Calculated properties

According to G0W0@ωB97X-D3(BJ)//ωB97X-D3(BJ), gaseous TeCl(OtBu) (name: (tert-butoxo)chlorotellurium) has an electron binding energy of occupied level 1, numbered downward from the highest with degenerate levels taken together of 8.2 eV.
At the HSE level, Se on O's site in β-Ga2O3 (space group C2/m) (on the O site with 4 Ga neighbours at a mean 2.01 Å, net spin 1 μB at charge +5 and 0 μB at charge +4) (remark: it has rearranged away from the named sites; one charge is never the lowest (negative U); an unsure charge correction; such values missed their lab check) shows a PL band width W(0 K) for electron capture by the +5 state of 0.59 eV.
At the r²SCAN level, substitutional Bi on the Sc site (Bi_Sc) in ScAl (space group Pm-3m) shows a q_Bader(Bi) of -0.90 e, a local magnetic moment on Bi of 0 μB, a defect relaxation volume of 9.7 Å^3, a d_min(Bi-Al) of 3.07 angstrom and a d_min(Bi-Sc) of 3.20 angstrom.
According to optB88-vdW//rev-vdW-DF2, the MoSi2(110) surface step MoOBr(a) → MoBr(a) + O(a) (tetragonal phase, Mo/Si-terminated) (remark: this method puts whole depositions too far uphill) has a surface reaction energy ΔE, each adsorbate in its own cell of 0.73 eV.
At the optB88-vdW//rev-vdW-DF2 level, the reaction Ti(N(CH3)2)3(Cp)* + H* → Ti(N(CH3)2)2(Cp)* + HN(CH3)2* on Si-terminated C54-TiSi2(111) precovered with 13.2 H per nm² (simulation cell of 1.82 nm² in the surface plane) (remark: the same calculation in rev-vdW-DF2 missed its lab check on clean surfaces' barriers; the surface itself rearranges; the layer rearranges into a lower form than its reference; the layer has a lower arrangement that the search missed; the barrier may be too high, as the path starts above the reactants' lowest state; the layer rearranges into a higher form than its reference, and a lower one may exist; the search may have missed a lower arrangement of the layer; may include a further rebuilding of the surface; the barrier may be too low, as DFT didn't follow the whole path; a lower path may have been missed; DFT didn't follow the whole path) shows an E_act vs. separately adsorbed reactants of 3.17 eV.
At the transition-state theory on PBEsol with r2SCAN+rVV10's prefactor level, a P adatom on Ag(111) (remark: the same calculation in r2SCAN+rVV10 missed its lab check on barriers; only a scale, as the barrier is under 3 kT) shows a hopping rate per path in the easiest direction at 400 °C of 3.8e+11 s⁻¹.
At the LAK on r2SCAN geometries level, a Zn atom (bonded to 4 O; 3.64 Å from the defect) at an O vacancy with one H 2.1 Å away (charge -1; as H on metal; the missing O was bonded to 3 In and 1 Zn; the metals nearest to the vacant site are Zn at 1.7 Å, In at 1.7 Å, In at 2.1 Å, In at 2.6 Å and Zn at 3.6 Å) in amorphous InGaZnO_x (In/Ga/Zn molar ratio 2/1/2) (remark: such values missed their lab check; a learned potential made the glass; it may ionize in a larger cell; metals trap two of the electrons, and in HSE06 such forms are almost never as stable as charge +1) shows a QCC C_Q for Zn-67 of 18.6 MHz.
According to r2SCAN ΔSCF, the O atom (of those within 4 Å) whose 1s level changes most at interstitial H (charge -1) in amorphous InGaZnO_x (In/Ga/Zn molar ratio 1/3/6) (remark: not checked against measurements; a learned potential made the glass; some sites include a lasting rearrangement of the glass; most sites probably have a lower form) has an O 1s XPS BE shift variability between sites (1 SD, n = 32) of 0.46 eV.
At the r²SCAN level, an O atom (bonded to 3 In; 2.65 Å from the defect) at an O vacancy (charge +2; the missing O was bonded to 4 In; nearest metals In at 2.1 Å, In at 2.2 Å, In at 2.4 Å, In at 2.6 Å and In at 3.5 Å) in amorphous oxide of In and Ga in the atomic ratio 3:1 (remark: not checked against measurements; a learned potential made the glass; the structure isn't a minimum in HSE06; without the cell's charged background, about 0.2 eV higher per unit of positive charge; with the core hole its sign may differ) shows an O 1s BE shift (initial state only) vs. mean O BE of the defect-free film of -0.41 eV and an initial-state chemical shift of the O 1s XPS binding energy from the same atom's defect-free value of 0.00 eV.
At the HSE level, Si on Al's site next to a vacancy of Al in wurtzite AlN (space group P63mc) (charge -1, spin 1/2, about C1 symmetry, nucleus: Al with 4 N at 1.87 to 1.90 Å, 1.87 Å from the atom with the most spin, the higher in isotropic coupling's size of 2 such) (remark: the isotropic part lacks core polarization) shows a smallest-magnitude principal value of the ²⁷Al hyperfine tensor of -27.0 MHz, an aluminum-27 A-tensor principal value ranked second by magnitude of -30.0 MHz and a principal ²⁷Al hyperfine coupling of largest magnitude of -30.5 MHz.
According to DD-PBE0 on HSE06 geometries, the Mg-W pair (Mg_Hf–W_Hf) in m-HfO2 (charge +1, spin 1/2, about C1 symmetry, nucleus: Hf with 7 O at 2.04 to 2.24 Å, 2.24 Å from the atom with the most spin) (remark: this charge is never the stable one) has a spin density integrated over the atom's Voronoi cell of -0.011 electrons.
At the transition-state theory on RPBE//r2SCAN+rVV10 level, the reaction SiH2Cl2(g) + H* → SiH2Cl* + HCl(g) (exchange with a surface group; the molecule's Si atom gives one of its own H atoms to the leaving group, and takes the surface's) at a surface Sn atom next to Ge on H-covered Ge(001)-2×1 (2.56 nm² cell) (remark: not checked against measurements) shows a log10(rate/s⁻¹) per free site from the gas at 1 Torr, 300 °C of -14.2, a log10(rate/s⁻¹) per free site from the gas at 1 Torr, 400 °C of -11.7 and a log10(rate/s⁻¹) per free site from the gas at 1 Torr, 500 °C of -9.8.
At the r2SCAN ΔSCF on HSE06 geometries level, a Si atom (bonded to 3 O at 1.61 to 1.65 Å and 1 Si at 2.52 Å; 1.3 Å from the defect's centre; 5.6 Å into the amorphous SiO2 from the other interface) at an O vacancy (charge 0; 5.6 Å into the amorphous SiO2 from the interface) in a stack of SiO2-capped Si0.75Ge0.25(001) pseudomorphically strained to silicon (remark: atoms' shifts narrowly missed their lab check; one small model of the interface; the alloy is an ordered stand-in; the frozen core made Si's shifts 12% too large in test molecules) shows a XPS binding-energy shift of Si 2p from the same atom's defect-free value of -0.68 eV.
At the r2SCAN on r2SCAN+rVV10 geometries level, a Ga atom (bonded to 2 C, and to N of the surface) of intact adsorbed GaEt3 on pristine β-Si3N4(0001) (0.67 nm⁻² coverage) (remark: the surface is metastable, as it has a lower form; partly dissociated, with a bond stretched by over 18%; at best metastable, as a reacted form is lower) shows a ground-state partial charge on Ga from Bader analysis of 1.36 e, a final-state partial charge on Ga from Bader analysis, including the charge of the core hole of 1.61 e and a Bader electron gain ΔN of the adsorbate in response to core ionization (overestimates the transferred charge) of 0.28.
At the PBE0-D3(BJ)/SMD//B3LYP-D4 level, the cleavage of the Si–O bond in the Ga silicate model cluster SiF3-OGa(OH)2(H2O) by aqueous HF (3 extra explicit H2O, [etchant] = 1 M, associative pathway) (remark: this method missed its lab check; the metal has fewer neighbors than in many solids, so may react far more easily than its film; the metal may hold too few waters; forms with a further bridge, which can be much lower, were left out) shows a ΔG‡ at 25 °C (maximum rise in G from the reactants or any prior minimum) of 36.2 kJ/mol and a log10 of the per-bond transition state theory rate in s⁻¹ at 25 °C in 1 M etchant of 6.5.
At the r2SCAN ΔSCF level, a Zn atom (neighbours O at 1.94, 2.05, 2.16 and 2.19 Å; H at 1.66 Å; nearest metal In at 3.09 Å; 1.66 Å from the defect) at an O vacancy holding one H (charge -1; as H on metal; the missing O was bonded to 1 In, 1 Ga and 1 Zn; nearest metals Ga at 1.5 Å, In at 1.8 Å, Zn at 2.1 Å, In at 3.6 Å and In at 3.6 Å) in amorphous InGaZnO_x (In/Ga/Zn molar ratio 2/1/1) (remark: not checked against measurements; a learned potential made the glass; it may ionize in a larger cell; metals trap two of the electrons, and in HSE06 such forms are almost never as stable as charge +1; without the cell's charged background, about 0.2 eV higher per unit of positive charge) shows a core-electron binding energy shift ΔCEBE of Zn 2p from the Zn mean in the defect-free film of -0.17 eV.